Computed values

- ZrCuZn₅ (001) (P4/mmm): RPBE (remark: on (001), C next to Cu, O to Zn) DFT-RPBE CO₂ dissociation barrier starting from the gas-phase molecule 1.24 eV, RPBE transition-state energy for CO₂ dissociation 1.24 eV
- NaLa(CO₃)₂ (Pmc2₁): r2SCAN magnetic moment per atom 0.0 Bohr magnetons per atom
- PtCu6 (R-3m), (10-10) surface: r2SCAN E_surf 1.7 J/m²
- CaNiGe₂ (100) (Cmcm), spin-restricted: r2SCAN E_surf 1.1 J/m²